DFT results

Crystal	Space group	Method	Mean Bader atomic volume of rubidium [Å3]	Mean Bader atomic volume of lithium [Å3]	Mean Bader atomic volume of niobium [Å3]	Mean Bader atomic volume of sulfur [Å3]
Rb2LiNbS4	No. 70	r2SCAN+rVV10	29.9	3.3	14.3	37.6